## ordered Rb0.5K0.5GeCl3 [Pc]
r2SCAN+rVV10 results
calculated density: 2.74 g/cm³
signed distance to the hull of all other phases (positive above): 19 meV per atom
cohesive energy (E_coh): 3.31 eV per atom

## Al3CuHf3Ni2 [P-62m]
DFT-r2SCAN results
average volume per atom: 15.7 A^3/atom